We ran MACE-MPA-0 (machine-learned potential) on a neutral Al vacancy in LaAlO3 in Imma, no. 74 (40-site supercell, all Δμ = 0 relative to the elemental phases) and found that its defect formation energy is 10.96 eV. When a neutral Sb vacancy in Sb2Te3 in R-3m, no. 166 (Te-rich case, periodic cell with 35 atoms) is calculated with SevenNet-0+D3(BJ) (machine-learned potential), the defect formation energy is 0.69 eV. We ran PET-MAD-S 1.6 (machine-learned potential) on a neutral Cu vacancy (5-fold site) in SrCu2Sb2 in P4/nmm (30-atom cell, from the pure elements) and found that its defect formation energy is -0.01 eV. When a neutral Si vacancy (next to 1 Co, 3 Ni and 6 Si) in TiCoNiSi6 in P3m1, no. 156 (36-site supercell, all Δμ = 0 relative to the elemental phases) is calculated with SevenNet-l3i5 (machine-learned potential), the defect formation energy is 1.56 eV. When a neutral Cu vacancy (4-fold site) in Cu3In2AlO6 in C2/m, no. 12 (36-site supercell, all Δμ = 0 relative to the elemental phases) is calculated with r²SCAN, the defect formation energy is 1.22 eV. We ran r²SCAN on a neutral In vacancy (site 1 of 4) in In4AlPAs4 in Cm, no. 8 (30-site supercell, all Δμ = 0 relative to the elemental phases) and found that its defect formation energy is 4.09 eV. When a neutral Te interstitial in Hf2Sn2S7Te in Cm, no. 8 (24-site supercell, all Δμ = 0 relative to the elemental phases) is calculated with r²SCAN, the defect formation energy is 1.61 eV. When a neutral O vacancy (site 2 of 4) in WRu3O8 in Pmmm, no. 47 (24-site supercell, all Δμ = 0 relative to the elemental phases) is calculated with optB86b-vdW (remark: doubtful: it includes the strain energy of another functional's geometry), the defect formation energy is 3.89 eV. We ran LDA on neutral antisite W on the Mo sublattice in W2MoSi6 in C222, no. 21 (36-site supercell, all Δμ = 0 relative to the elemental phases) (remark: doubtful: it includes the strain energy of another functional's geometry) and found that its defect formation energy is 0.57 eV. When neutral H at an interstitial site in Al3GaO6 in R3, no. 146 (40-site supercell, all Δμ = 0 relative to the elemental phases) is calculated with GGA-PBE, the defect formation energy is 3.61 eV. We ran r²SCAN on a neutral C vacancy (site 3 of 3) in Hf8C5 in R-3m, no. 166 (C-rich case, periodic cell with 26 atoms) and found that its defect formation energy is 2.58 eV. When a neutral O vacancy (next to 1 Ga and 2 Ge) in alpha-Ga4GeO8 (26-site supercell, all Δμ = 0 relative to the elemental phases) is calculated with GGA-PBE (remark: doubtful: it includes the strain energy of another functional's geometry), the defect formation energy is 3.64 eV. We ran GGA-PBEsol on a neutral Sn vacancy (site 2 of 2) in Si3GeSn2 in P3m1, no. 156 (24-site supercell, all Δμ = 0 relative to the elemental phases) and found that its defect formation energy is -0.04 eV. When a neutral W vacancy in WFe2B3 in Amm2, no. 38 (36-site supercell, all Δμ = 0 relative to the elemental phases) is calculated with GGA-PBE, the defect formation energy is 1.55 eV. We ran PET-OMat-S (machine-learned potential) on a neutral Ru-on-Ta antisite in TaRuN in P4/nmm (24-atom cell, from the pure elements) and found that its defect formation energy is 3.58 eV. When a neutral Te vacancy (next to 3 W) in WMoTe4 in P-6m2, no. 187 (24-site supercell, all Δμ = 0 relative to the elemental phases) is calculated with rVV10, the defect formation energy is 2.65 eV. We ran PET-OMat-S (machine-learned potential) on a neutral Zr-on-Co antisite in Co2ZrSi2 in I4/mmm (25-atom cell, from the pure elements) and found that its defect formation energy is 2.69 eV. We ran r²SCAN on a neutral Se interstitial in InGa3Se4 in P3m1, no. 156 (32-site supercell, all Δμ = 0 relative to the elemental phases) (remark: doubtful: it includes the strain energy of another functional's geometry) and found that its defect formation energy is 0.67 eV. When a neutral Bi vacancy (next to 3 Bi and 3 Se) in laitakarite (Bi4Se3) (Bi-rich chemical potentials, 28 atoms per supercell, biaxial ε∥ = +0.8% in (0001)) is calculated with PBE+D4 (remark: doubtful: it includes the strain energy of another functional's geometry), the defect formation energy is 1.59 eV. When neutral antisite S on the Se sublattice in In2SeS in Pmn21, no. 31 (32-site supercell, all Δμ = 0 relative to the elemental phases) is calculated with r2SCAN+D3(BJ) (remark: doubtful: it includes the strain energy of another functional's geometry), the defect formation energy is -0.25 eV. When a neutral Sb interstitial in half-Heusler IrMnSb in F-43m, no. 216 (24-site supercell, all Δμ = 0 relative to the elemental phases) is calculated with GGA-PBEsol, the defect formation energy is 1.14 eV. When a neutral P vacancy (next to 4 Ga) in InGa2P2Sb in P3m1 (24-atom cell, from the pure elements) is calculated with MACE-MPA-0 (machine-learned potential), the defect formation energy is 2.20 eV. When a neutral Cl vacancy in K2O6BrCl in R3m, no. 160 (70-site supercell, all Δμ = 0 relative to the elemental phases) is calculated with r²SCAN, the defect formation energy is 1.64 eV. When a neutral S-on-W antisite (site 3 of 3) in NbW3S7Se in P3m1 (36-atom cell, from the pure elements) is calculated with r2SCAN+D3(BJ), the defect formation energy is 5.70 eV. When a neutral P vacancy (site 2 of 2) in Al6P3As2Sb in C2, no. 5 (36-site supercell, all Δμ = 0 relative to the elemental phases) is calculated with MACE-MPA-0 (machine-learned potential), the defect formation energy is 3.41 eV. When a neutral Si vacancy (site 3 of 3) in open-framework Si (Si24) in Cmcm (60-atom cell, from the pure elements) is calculated with MACE-MPA-0 (machine-learned potential), the defect formation energy is 2.41 eV. When neutral O at an interstitial site in ZrTa4C5 in I4/m, no. 87 (30-site supercell, all Δμ = 0 relative to the elemental phases) is calculated with MACE-MPA-0 (machine-learned potential), the defect formation energy is 1.92 eV. When a neutral Pb vacancy in PtHg2GaPb2 in R-3m, no. 166 (24-site supercell, all Δμ = 0 relative to the elemental phases) is calculated with r²SCAN (remark: doubtful: it includes the strain energy of another functional's geometry), the defect formation energy is 1.15 eV. We ran MACE-MPA-0+D3(BJ) (machine-learned potential) on a neutral Sn vacancy in CdSnO3 in R32, no. 155 (30-site supercell, all Δμ = 0 relative to the elemental phases) and found that its defect formation energy is 10.04 eV. We ran GGA-PBE on neutral antisite Si on the Ti sublattice (site 3 of 3) in WTi3Si4 in Pmm2, no. 25 (-0.5% biaxial strain in the (001) plane ({10-10} of the parent hexagonal lattice), 32-atom supercell, relative to the pure elements) and found that its defect formation energy is 2.11 eV. When a neutral N vacancy (next to 2 Sc and 4 Y) in ScYN2 in P4/mmm, no. 123 (32-site supercell, all Δμ = 0 relative to the elemental phases) is calculated with SevenNet-l3i5 (machine-learned potential), the defect formation energy is 2.90 eV. When neutral antisite Si on the Ti sublattice in TiSi in Cmmm, no. 65 (Si-rich case, periodic cell with 32 atoms) is calculated with PET-MAD-S 1.6 (machine-learned potential), the defect formation energy is 0.69 eV.